Calculated properties

Crystal & Space group & System & Method & Remark & Result \\
\hline
Si adatom on Ni/Si-terminated δ-Ni2Si(011) & - & ideal cut, lowest-energy termination & GGA-PBEsol & the same calculation in r2SCAN missed its lab check on pure metals' adatoms; a lower path may exist; may depend on the cell's size; this ideal face wouldn't be stable in equilibrium & migration energy barrier in the [100] direction 0.68 eV; diffusion activation energy Q = E_f + Em along [100], stoichiometric crystal at 300 °C 1.02 eV; migration energy Em for motion across [100] 0.62 eV; total activation energy of diffusion (E_form + E_mig), direction perpendicular to [100], stoichiometric crystal at 300 °C 0.96 eV \\
H-passivated diamond(111) with a single H on each top-layer C & - & band of the C-H stretch of CH3 bonded to N (3 modes per cell) at the reacting site after the step C-H* + Hf(NMe2)4 → C-Hf(NMe2)3* + HNMe2, 0.9 nm² cell & rev-vdW-DF2 & not checked against measurements; the product may have lower forms & IR intensity per cell with the field normal to the surface 0.3 km/mol \\
corundum (aluminum(III) oxide) & - & Pd_Al defect, charge 0, spin 1/2, about C1 symmetry, nucleus: O with 4 Al at 1.85 to 1.98 Å, 4.7 Å from the atom with the most spin & HSE & - & ¹⁷O isotropic hyperfine coupling constant -3.54 MHz; anisotropic part b of the ¹⁷O hyperfine interaction (A∥ = a_iso + 2b) -1.36 MHz; ¹⁷O quadrupole coupling constant 2.80 MHz; asymmetry parameter η 0.43; atomic spin population (Voronoi partitioning) 0.007 electrons; p-projected spin magnetization within the atom's PAW sphere 0.006 electrons \\
Ti on Mo's site beside a vacancy of Te in free-standing monolayer 2H-MoTe2 & - & - & r2SCAN+rVV10 & such values missed their lab check & (0/1-) level relative to the valence band maximum 0.68 eV; (0/1-) level's depth below the conduction band minimum 0.49 eV \\
RuSi & Pm-3m & V migration by the vacancy mechanism, on Si's site, paired with a vacancy of Si, rich limits set by the pure elements or spontaneous vacancies, ignoring other compounds & optB86b-vdW on r2SCAN geometries & the same calculation in r2SCAN missed its lab check; the lone guest isn't fully relaxed; a moment differs between the k-meshes; diffusion in real samples may be far faster & Ea for diffusion, equilibrium cv, Ru-rich 3.53 eV; Ea for diffusion, equilibrium cv, Si-rich 4.13 eV \\
reaction W((CH3)3CN)2(N(CH3)2)2(g) + NH3(g) → W(s) + 5 HCN(g) + 7 CH4(g) & - & - & rev-vdW-DF2 & this method missed its lab check, putting depositions too far uphill & ΔE_rxn (electronic) 5.95 eV; Gibbs free energy of reaction at 200 °C and 1 bar partial pressure of each gas -2.06 eV; Gibbs free energy of reaction at 300 °C and 1 bar partial pressure of each gas -3.53 eV; Gibbs free energy of reaction at 400 °C and 1 bar partial pressure of each gas -4.99 eV \\
OsAl & Pm-3m & I trapped at a vacancy of Al, I next to 8 Os and 6 Al & r²SCAN & rough, from a coarse k-mesh & relaxation volume 6.7 Å^3 \\
ScAl & Pm-3m & Ti on Sc's site & PBEsol on r2SCAN geometries & not checked against measurements & defect formation energy of dissolved Ti, chemical potentials fixed by bulk Ti and bulk Sc 0.58 eV \\
4H-carborundum & - & Ti_Si–P_C center, 4H polytype, charge 0, spin 1/2, on the quasi-cubic site of C and the quasi-cubic site of Si, about Cs symmetry, nucleus: Si with 3 C at 1.86 to 1.87 Å and 1 P at 2.15 Å, 3.76 Å from the atom with the most spin, mean of 2 alike & PBEsol on HSE06 geometries & not fully relaxed & atomic spin population (Voronoi partitioning) 0.015 electrons \\
baddeleyite (zirconium(IV) oxide) & - & V_O–Ga_Zr center, charge 0, spin 1/2, on the O site with 3 Zr at a mean 2.09 Å, about C1 symmetry, nucleus: Zr with 7 O at 2.06 to 2.29 Å, 3.4 Å from the atom with the most spin & PBEsol on HSE06 geometries & hardly checked against measurements for such a metal; this charge is never the stable one; much of the isotropic part may be the PAW potential's error; the isotropic part is numerically unsure by about 3 MHz; the orbital term is left out, and may be large; the isotropic part lacks core polarization & ⁹¹Zr isotropic hyperfine coupling constant -10.2 MHz \\
In adatom on freestanding pristine h-BN monolayer, biaxially stretched by 4% & - & where it lands & r2SCAN+rVV10 & this method missed its lab check & perpendicular distance from the mid-plane of the sheet 2.88 angstrom \\
GaAs (gallium monoarsenide) & F-43m, cubic & ordered alloy with Si substituting for 1 of 8 Ga atoms, neutral Ga7SiAs8 cell of symmetry F-43m, in shear on (111) along [11-2], other stresses relaxed & GGA-PBEsol & - & shear force per unit deformed area at 21% shear strain 3.22 GPa; shear force per unit deformed area at 24.5% shear strain 3.63 GPa; shear force per unit deformed area at 28% shear strain 3.92 GPa; shear force per unit deformed area at 31.5% shear strain 4.07 GPa; shear force per unit deformed area at 35% shear strain 4.09 GPa; shear force per unit deformed area at 38.5% shear strain 4.03 GPa \\
(OH + H)/Ge(100)-(2×1) (one pair per dimer, all OH on one side of the row) & - & surface O atom (bonded to Ge, and to Al of the adsorbate; level with the adsorbate-free surface's top heavy atom) beside the adsorbed product of the step O-H* + AlMe2(OiPr) → O-AlMe(OiPr)* + CH4, coverage 0.78 per nm² & r2SCAN+rVV10 & the product may have lower forms & bond distance R(O–Ge) 1.75 angstrom; substrate–adsorbate bond distance d(O–Al) 1.75 angstrom \\
the aqueous cleavage of the Si-Br bond of Si(SiH3)3-Br (a cluster model of silicon after a halogen's etch) by HF & - & 3 further explicit waters, etchant at 1 mol/L, associative path & PBE0-D3(BJ)/SMD//B3LYP-D4 & this method missed its lab check & Gibbs free energy of activation ΔG‡ at 25 °C for the greatest climb from the reactants or any previously reached minimum 34.2 kJ mol⁻¹; log10 of the per-bond transition state theory rate in s⁻¹ at 25 °C in 1 M etchant 6.8 \\
gas-phase dissociative electron attachment e⁻ + Ti(vinyl)(NMe2)3 → Ti(NMe2)3⁻ + C2H3 & - & - & PBE0-D3(BJ)//ωB97X-D3(BJ) & not checked against measurements; a ground state's spin is unsure & thermochemical onset at 0 K 2.99 eV \\
bare (110)-oriented molybdenum surface & - & W atom (bonded to 4 N, and to Mo of the surface) of intact adsorbed W(NtBu)2(NMe2)2, coverage 0.65 per nm² & r2SCAN+rVV10 & partly dissociated, with a bond stretched by over 18%; at best metastable, as a reacted form is lower & minimum W–N bond length 1.96 angstrom; max. W-N bond distance 2.47 angstrom; adsorbate–substrate bond distance d(W–Mo) 2.67 angstrom; height relative to the topmost heavy atom of the surface before adsorption 2.3 angstrom \\
Si2H6* → SiH3SiH2* + H* step on a CoSi(100) slab with Co/Si termination and 2.6 acac per nm² already adsorbed & - & 1.56 nm² cell, acac: acetylacetonate & optB88-vdW//rev-vdW-DF2 & the same calculation in rev-vdW-DF2 missed its lab check on clean surfaces' barriers; the surface itself rearranges; the layer rearranges into a higher form than its reference, and a lower one may exist; it may split as it lands & barrier height from the adsorbed reactant to the transition state 0.27 eV \\
the reaction Hf(NH2)Cp2Cl2* → Hf(NH2)Cp2Cl* + Cl* on Hf/N-terminated HfN(100) & - & - & optB88-vdW//rev-vdW-DF2 & the same calculation in rev-vdW-DF2 missed its lab check; an adsorbate's ring lies on the surface, and has nearly left its metal & barrier height from the adsorbed reactant to the transition state 0.49 eV \\
a-InGaZnO (In:Ga:Zn = 1:1:2) & - & O atom (neighbours Zn at 1.87 Å (which has 3 O), Zn at 2.06 Å (4 O), In at 2.23 Å (5 O), In at 2.30 Å (5 O); 3.11 Å from the defect) at an O vacancy (charge +2; the missing O was bonded to 2 In and 2 Zn; nearest metals Zn at 2.3 Å, In at 2.3 Å, In at 2.4 Å, Zn at 2.9 Å and Zn at 3.2 Å) & r2SCAN with half a core hole & such values missed their lab check; a learned potential made the glass; includes a lasting rearrangement of the glass & E_onset(with defect) − E_onset(without defect) for the same atom's O K-edge absorption 0.04 eV; O K-edge XAS centroid shift vs. the same atom in the defect-free structure -0.28 eV \\
Cu3Al & Pmmn, orthorhombic & unsupported 0.84-nm-thick nanosheet with (100) faces, made, with the a axis shorter than b, 4 atomic layers & r²SCAN & not checked against measurements & E − E_bulk per atom at 0 K 0.266 eV per atom; effective surface energy γ_eff at 0 K (excess energy per nominal area) 1.49 J m⁻² \\
intermediate in the aqueous cleavage of the B-O bond of B(OH)F-OSi(OH)3 (a cluster model of borosilicate glass) by OH⁻ with N(CH3)4⁺ & - & 3 further explicit waters, etchant at 1 mol/L, its parts already together, associative path; at this point: adduct & B3LYP-D4/C-PCM & - & B(central)–O(leaving) bond length 1.452 angstrom \\
bare tetragonal W2N(001), of the β-Mo2N type & - & ordered monolayer of the thiol C10H5F17S (R-SH → RS* + ½ H2, R = 1H,1H,2H,2H-perfluorodecyl), 3.64 molecules per nm², 2 per cell & optB88-vdW on rev-vdW-DF2 geometries & this kind of calculation missed its lab check; such changes were mostly too negative; noisy by about 0.05 eV & ΔWF upon coating 0.21 eV \\
amorphous HfO2 surface with OH at an areal density of 6.7 nm⁻² & - & adsorbed atomic S, coverage 0.84 per nm² & r2SCAN on r2SCAN+rVV10 geometries & one small patch, and a learned potential made the glass; a bond of the surface opens & adsorbate-induced vacuum level shift relative to the adsorbate-free surface 0.07 eV \\
silicon (100)-(2×1) with a single fluorine on each dimer atom & - & etch step Cl(g) → Cl (on its neighbour Si), with none of the surface's bonds parted (the first reaction of Cl• near the Si-Si back bond of (*Si)2SiF2; once the site has reacted with 1 F2), 1.18 nm² cell & r2SCAN+rVV10 & its electronic state is in doubt; the etchant has already bound at the start; the saddle may be that of another motion; without the halogen atom's spin-orbit coupling & zero-point energy correction to the transition-state energy, relative to the separated reactants 0.00 eV \\
gaseous GaMe2Cl & - & name: chlorodimethylgallium & binary-encounter-Bethe (BEB) theory on G0W0 levels//ωB97X-D3(BJ) & this method missed its lab check & maximum total EI cross section 12.9 Å² \\
amorphous ternary oxide containing indium and zinc in a mole ratio of 1 to 2 & - & O atom (bonded to 2 In and 2 Zn; 3.08 Å from the defect) at interstitial H (charge -1; as H on metal; nearest metals Zn at 1.6 Å, Zn at 1.7 Å, In at 2.8 Å, Zn at 2.8 Å and Zn at 3.3 Å) & r²SCAN & such values missed their lab check; a learned potential made the glass; usually not the lowest form at this charge & ¹⁷O quadrupole coupling constant (C_Q) 2.96 MHz; electric field gradient asymmetry parameter 0.76 \\
reaction Ir(EtCp)(CO)2* → Ir(cyclo[C(CHCH3)CHCHCHCH])(CO)2* + H* on Ir(111) precovered with 7.4 O per nm² & - & 1.61 nm² cell & harmonic transition-state theory on rev-vdW-DF2 & this method missed its lab check on clean surfaces' barriers; may be too fast, as any rise to the separated fragments isn't counted & log10 of the forward rate constant in s⁻¹ at 200 °C 4.3; log10 of the forward rate constant in s⁻¹ at 300 °C 5.8; log10 of the forward rate constant in s⁻¹ at 400 °C 6.8; log10 of the reactive sticking coefficient at 300 °C, neglecting site blocking by the layer 0.0 \\
Zn on Si's site near the interface of pseudomorphic Si0.75Ge0.25 on Si(001) & - & 2.0 Å into the Si from interface 1, at a site bonded to 4 Si & TASK & one site in one model; the same calculation in HSE06 missed its lab check & ε(-1/-2) − E_VBM, Si0.75Ge0.25 0.27 eV \\
tetragonal rutile tin(IV) oxide & - & H_i–Zn_Sn center, charge -1, C1 symmetry & PBEsol at r2SCAN's lattice & - & hydrogen–oxygen bond distance in the defect center 1.004 angstrom; d(H···O) from the defect H to the closest acceptor it faces 1.862 angstrom \\
reaction RuCp2* → Ru(Cp)* + (Cp)* on Al-terminated RuAl(100) precovered with 5.0 C2H5 per nm² & - & 1.61 nm² cell & rev-vdW-DF2 & a lower path may have been missed; DFT didn't follow the whole path & r(Ru···C) of the scissile bond in the transition structure 2.70 angstrom; absolute value of the transition-state imaginary frequency, frozen slab 12 cm⁻¹; net QTAIM charge on the adsorbate in the transition state -1.39 e; zero-point energy correction to the forward activation energy -0.14 eV \\
anatase TiO2 co-doped with 4 Zn and 8 Ta on Ti sites per 12 formula units & - & lowest arrangement found, stress-free, space group P-1, the ideal anatase cell's axes a ≤ b & GGA-PBEsol & the same calculation in r2SCAN+rVV10 missed its lab check & soft-mode frequency (E ∥ a) 230 cm⁻¹; soft-mode wavenumber along b 173 cm⁻¹; frequency of the c-polarised soft phonon 155 cm⁻¹; proportion of the ionic dielectric response along a arising from the soft phonon 0.13; fractional soft-mode contribution to ε_ion along b 0.15; Δε_soft/ε_ion along c 0.15 \\
O3≡Si• dangling bond near the SiO2/Si(001) interface & - & 3.1 Å into the amorphous SiO2 from interface 1, total charge 0, reaction: Si-Cl + H2O → Si-OH + HCl & r2SCAN+rVV10 & one path at one site in one model; the products have a lower arrangement; not checked against measurements & final-state energy relative to the isolated neutral passivated site and gas-phase H2O -0.57 eV \\